optB88-vdW//r2SCAN+rVV10 run on amorphous Al2O3 with 7.2 OH per nm², carrying the product of O-H* + Mo(NtBu)2(NMe2)2 → O-Mo(NtBu)2(NMe2)* + HNMe2, H2 adsorbed, 2.22 nm² cell (remark: not checked against measurements; one patch of a glass that a learned potential made; the precursor's own reaction is doubtful; the slab has a lower form) finished: adsorption energy for molecular (undissociated) adsorption, negative if favorable = -0.10 eV
B2GP-PLYP-D3(BJ)//ωB97X-D3(BJ) run on gas-phase ion-pair formation e⁻ + CuH(acac) → CuH⁺ + acac⁻ + e⁻, acac: acetylacetonato (remark: not checked against measurements) finished: reaction threshold energy from thermochemistry at 0 K = 9.31 eV
r2SCAN ΔSCF on r2SCAN+rVV10 geometries run on pristine rhodium (111) substrate, Cl atom (bonded to 3 Rh of the surface) of reacted HCl (split into Cl (on Rh) and H (on Rh)), adsorbed at an areal density of 1.01/nm² (remark: other products may be lower) finished: Cl 2p3/2 binding energy (referenced to the Fermi level, calibrated to one measured line) = 198.64 eV
r2SCAN+rVV10 run on Ti adatom on free-standing 1H-MoS2 monolayer with a θ = 21.8° 5-7 tilt GB featuring Mo-Mo bonds, at the energy maximum along the penetration reaction coordinate finished: perpendicular distance from the mid-plane of the sheet = 0.64 Å, Bader effective charge of Ti, positive for electron loss = 1.37 e, Hirshfeld spin population of Ti, N↑ − N↓ = 0.46 Bohr magnetons, total spin moment of the cell = 2 Bohr magnetons, shortest Ti–S distance d_min = 2.35 Å, shortest Ti–Mo distance d_min = 2.52 Å
transition-state theory on rev-vdW-DF2//r2SCAN+rVV10 run on amorphous SiO2 surface bearing 4.1 OH groups per nm², reaction C3H9OSi* + H* → C3H10OSi at a full inhibitor layer of (dimethylamino)trimethylsilane (bound by SiMe3(NMe2) + H* → SiC3H9* + C2H7N; 2.8 per nm²), 1.45 nm² supercell (remark: r2SCAN+rVV10 missed its lab check on layers' densities and losses; one patch of a glass that a learned potential made; the slab has a lower form; with estimated vibrations) finished: Ea for desorption of the gaseous product (Arrhenius, 250 °C) = 0.50 eV, log10(k_des/s⁻¹) of the gaseous product at 250 °C = 12.5
r2SCAN+rVV10//rev-vdW-DF2 run on the reaction SiH2Cl2* → SiH2Cl* + Cl* on Si-terminated C54-TiSi2(111) precovered with 10.3 Cl per nm², 1.36 nm² cell (remark: the same calculation in rev-vdW-DF2 missed its lab check on clean surfaces' barriers; the layer has a lower arrangement that the search missed; the surface itself rearranges; counts from the reactant's rearranged layer; may include a further rebuilding of the surface; only an estimate, as no saddle converged) finished: apparent activation energy relative to the gas-phase reactant = 3.07 eV
r²SCAN run on an O vacancy near the interface of amorphous Al2O3 on amorphous InGaZn4O7, 0.7 Å into the amorphous Al2O3 from interface 1, total charge +2, reaction: H in the O vacancy + H on a nearby anion → the vacancy + H2 (remark: one path at one site in one model; the reactants have a lower arrangement; not checked against measurements) finished: Ea (forward) = 0.02 eV, reaction energy = -0.62 eV
harmonic transition-state theory on optB88-vdW//rev-vdW-DF2 run on decomposition TiI* ⟶ Ti* + I* over N/Ti-terminated TiN(100) (remark: the same calculation in rev-vdW-DF2 missed its lab check on barriers) finished: lg(k_fwd/s⁻¹) at 200 °C = 2.8, lg(k_fwd/s⁻¹) at 300 °C = 4.4, lg(k_fwd/s⁻¹) at 400 °C = 5.5, log10 of the reverse reaction rate per site in s⁻¹ at unit coverages and 300 °C = 12.7
HSE06-D3(BJ)//r2SCAN+rVV10 run on amorphous Si3N4 with 4.3 NH2 and 4.3 NH per nm², reaction [C6H4N3]* + Ru(tmm)(CO)3 → [C6H4N3]Ru(tmm)(CO)2* + CO (Ru(tmm)(CO)3 = tricarbonyl(trimethylenemethane)ruthenium) at a full inhibitor layer of benzotriazole (bound by benzotriazole + NH2* → C6H4N3* + NH3; 3.4 per nm²), less one molecule per cell,, 1.16 nm² cell (remark: not checked against measurements; from a constrained structure, not a true saddle; its edge-sharing tetrahedra may be unusually reactive; one patch of a glass that a learned potential made; the slab has a lower form) finished: ETS relative to the separated reactants = 1.31 eV, Ea from the adsorbed state = 2.06 eV
PBE0-D3(BJ)/SMD//B3LYP-D4 with 12 explicit outer waters run on protolytic equilibrium [Ti(C6H5O7)(OH)(H2O)2] ⇌ [Ti(C6H5O7)(OH)2(H2O)]⁻ + H⁺ in aqueous medium, ligand, in any protonation state: citrate (remark: the same calculation in ωB97M-V/SMD missed its lab check; the method's mean absolute error on like measurements is 2.2 log units) finished: acid dissociation constant (pKa) at 25 °C = 3.2
PBEsol run on tetragonal Li4RhH4 [I4/m], r²SCAN geometry finished: average carrier speed at the Fermi level = 6.39 ×10⁵ m/s
LDA run on a bilayer of α-In2Se3 (fourfold side down) on α-In2Se3 (fourfold side up) in AcBbA BcCaB stacking, sites lettered from the bottom, anions in capitals, in an applied vertical field D/ε0, positive upward, atoms held fixed, steps are vacuum above minus below, without the applied field's own drop (remark: not checked against measurements) finished: potential step at an applied field of -2 V/nm = -3426.6 mV, potential step at an applied field of -1 V/nm = -1719.7 mV, potential step at an applied field of -0.4 V/nm = -696.1 mV, potential step at an applied field of 0 V/nm = -13.6 mV, potential step at an applied field of 0.4 V/nm = 668.8 mV, potential step at an applied field of 1 V/nm = 1692.8 mV
r²SCAN run on C replacing O near the amorphous SiO2/amorphous InGaZnO4 interface (structural model 2), 4.0 Å from interface 1 on the amorphous InGaZnO4 side (remark: one site in one model; one charge is only metastable; the glass itself may hold the carrier; includes a wider rearrangement of the stack; the same calculation in HSE06 missed its lab check) finished: Fermi level above the amorphous InGaZnO4 VBM at which charge states +1 and 0 have equal formation energy = 1.57 eV
LAK on r2SCAN geometries run on amorphous InGaZnO4 (cooled at 270 K/ps), O atom (bonded to 1 In and 2 Ga; 1.80 Å from the defect) at an O vacancy holding one H (charge -1; as H on metal; the missing O was bonded to 2 In and 1 Ga; nearest metals Ga at 1.6 Å, In at 2.1 Å, In at 2.7 Å, Ga at 3.5 Å and Ga at 3.6 Å) (remark: such values missed their lab check; a learned potential made the glass; it may ionize in a larger cell; metals trap two of the electrons, and in HSE06 such forms are almost never as stable as charge +1) finished: electric quadrupole coupling constant C_Q of the O-17 nucleus = -4.36 MHz
TASK on r2SCAN geometries run on SiGe (F-43m) at a substitutional Ga doping level of 2.2×10²⁰ cm⁻³ (Ge-site dopant fraction x = 0.926%), neutral dopants arranged periodically in an ordered alloy, fixed undoped r2SCAN cell, without spin-orbit interaction (remark: not checked against measurements) finished: band velocity at EF normalised to the undoped value after correction for band folding by the dopant array = 0.99, unfolded spectral weight at the Fermi level = 95 %, Ga-projected weight of the band at EF = 1.8 %, replaced-atom character of the undoped band at the Fermi surface = 0.6 %
CCSD(T)//ωB97X-D3(BJ) run on gas-phase dissociative electron attachment e⁻ + AlMe2I → AlMe2⁻ + I (remark: not checked against measurements) finished: reaction threshold energy from thermochemistry at 0 K = 2.75 eV
r²SCAN run on cubic strontium titanium oxide [Pm-3m], cubic perovskite structure, in tension along [110], other stresses relaxed (remark: in r2SCAN the structure is unstable, or nearly so, even before it's strained; run without spin, though a magnetic state lies lower at the highest stress) finished: strain perpendicular to both the pulling direction and [001] at 45% axial extension = -1.4 %, strain perpendicular to both the pulling direction and [001] at 47.5% axial extension = -1.7 %, strain perpendicular to both the pulling direction and [001] at 50% axial extension = -2.2 %
HSE06 on r2SCAN geometries run on In-Ga-Zn oxide (amorphous, 1:3:2 metal atomic ratio), Ga atom (neighbours O at 1.83, 1.85 and 1.91 Å; H at 1.62 Å; nearest metal Ga at 2.86 Å; 1.62 Å from the defect) at an O vacancy holding one H (charge 0; as H on metal; the missing O was bonded to 1 In and 3 Ga; nearest metals Ga at 1.7 Å, In at 2.2 Å, Ga at 2.3 Å, Ga at 2.4 Å and Ga at 3.0 Å) (remark: a learned potential made the glass; this form is never the stable one in HSE06) finished: local s spin magnetization inside the PAW sphere = 0.011 electrons, p-projected spin density integrated over the atomic PAW sphere = 0.025 electrons, l = 2 spin population in the atom's PAW augmentation sphere = 0.004 electrons
RPBE//rev-vdW-DF2 run on adsorbed NH2 on Ir(211) (remark: the same calculation in rev-vdW-DF2 missed its lab check) finished: formation energy w.r.t. NH3(g) + H2(g) = -0.83 eV
r2SCAN-D4//ωB97X-D3(BJ) run on gaseous MoCl2(NCMe), name: (acetonitrile)dichloromolybdenum (remark: not checked against measurements) finished: vertical ionization energy = 8.26 eV, adiabatic ionization potential with rearrangement of the cation = 7.55 eV, EA_v = 1.20 eV
PBE0-D3(BJ)//ωB97X-D3(BJ) run on gas-phase addition reaction Ru[C(CH2)3](CO)2 + N2H4 → Ru(NH2)2[C(CH2)3](CO)2, tmm: trimethylenemethane (remark: the same calculation in ωB97M-V missed its lab check on activation energies; spin-contaminated) finished: enthalpy barrier at 298 K with respect to the free reactants on the singlet potential energy surface = 175.2 kJ/mol
PBEsol run on cubic Al3Li [Pm-3m], chemical (antisite) disorder, LRO parameter 0.00, ordered = 1, random = 0 finished: DOS at EF = 0.36 states/(eV atom), energy per atom relative to the perfect crystal = 0.038 eV/atom
HSE06 run on amorphous In-Ga-Zn oxide (In:Ga:Zn = 3:2:1), O vacancy holding two H (charge +1; as H2; the missing O was bonded to 2 In, 1 Ga and 1 Zn; nearest metals Ga at 2.0 Å, Zn at 2.6 Å, In at 2.8 Å, In at 3.1 Å and In at 3.6 Å) (remark: not checked against measurements; a learned potential made the glass; it may ionize in a larger cell) finished: energy relative to the average of the two neighboring charge states (positive if this form is never stable) = 1.75 eV
RPBE//rev-vdW-DF2 run on Ru(tmm)(CO)2 adsorbed on Al-terminated RuAl(100), tmm: trimethylenemethane (remark: the same calculation in rev-vdW-DF2 missed its lab check; a bond is so stretched that an adsorbate may be little more than its pieces) finished: E_f (vs. Ru(s), CH4(g), H2O(g), H2(g)) = 6.88 eV
r²SCAN run on ZnTe [F-43m], Sc on Zn's site at the intrinsic stacking fault on (111), charge +1 (remark: not checked against measurements) finished: dopant segregation energy at the site closest to the fault plane, taken from the side of the polar fault with the lower dopant energy, negative values meaning segregation is favored = -0.055 eV
HSE06 on r2SCAN+rVV10 geometries run on a 5-layer stack of WS2 in AbA BaB AcA CbC BcB stacking, sites lettered from the bottom, anions in capitals (remark: not checked against measurements) finished: conduction band minimum at K relative to the top vacuum level = -3.903 eV, contribution of layer 1 from the bottom to the conduction band minimum = 0.00 %, contribution of layer 2 from the bottom to the conduction band minimum = 100 %, contribution of layer 3 from the bottom to the conduction band minimum = 0.00 %, contribution of layer 4 from the bottom to the conduction band minimum = 0.00 %, contribution of layer 5 from the bottom to the conduction band minimum = 0.00 %
r2SCAN+rVV10//rev-vdW-DF2 run on Al(CH3)2BrCl* + TiBr3* -> Ti(CH3)Br3* + Al(CH3)BrCl* on γ-TiAl(110) with Al termination (remark: this method puts whole depositions too far uphill; the energy of spin polarization is rev-vdW-DF2's; the slab's lower magnetic state isn't used) finished: ΔrE for separately adsorbed species = -0.71 eV
scalar-relativistic CCSD(T) run on pair of neutral H and In atoms in vacuum, lowest-energy electronic solution found, vs. two non-interacting atoms (remark: not checked against measurements) finished: interaction energy at a separation of 0.25 Å = 647.4 eV, interaction energy at a separation of 0.3 Å = 440.2 eV, interaction energy at a separation of 0.35 Å = 305.5 eV, interaction energy at a separation of 0.4 Å = 215.6 eV, interaction energy at a separation of 0.45 Å = 155.0 eV, interaction energy at a separation of 0.5 Å = 113.6 eV
rev-vdW-DF2 run on *MoCl5 → *MoCl4 + *Cl on Mo3Si(110) (Si-terminated) (remark: the saddle has no imaginary mode on a rigid slab; it probably has a faster way to split) finished: Mo-Cl separation at the saddle point for the dissociating bond = 3.37 Å, Q_ads^TS (Bader, net) = -1.68 e, ZPE correction to the forward barrier = -0.01 eV
r2SCAN on HSE06 geometries run on rutile titania [P4_2/mnm], V_{O}-V_{Ti} complex, charge -1, spin 1/2, about C1 symmetry, nucleus: Ti with 6 O at 1.75 to 2.14 Å, 1.98 Å from the atom with the most spin (remark: this charge is never the stable one; in a test radical the isotropic part was over 25% off the all-electron value) finished: A_iso(⁴⁷Ti) = 6.50 MHz, ⁴⁷Ti anisotropic hyperfine coupling b (A∥ = a + 2b) = 0.26 MHz
HSE06 (relaxed in HSE06) run on amorphous gallium zinc oxide (Ga:Zn = 1:5 in atomic ratio) with interstitial hydrogen, Fermi level at the conduction band edge, relative to ½H2 (remark: a learned potential made the glass; not checked against measurements) finished: std. dev. over samples of E_f at the most stable site, charge +1 = 0.14 eV, standard deviation across samples of the formation energy at the most stable site in charge state -1 (hydride only for charge -1) = 0.30 eV
CCSD(T)//PBE0-D3(BJ) run on gas-phase reaction [BCl2(OMe)]2 → 2 BCl2(OMe) (remark: not checked against measurements) finished: dissociation enthalpy at 298 K = 40.2 kJ/mol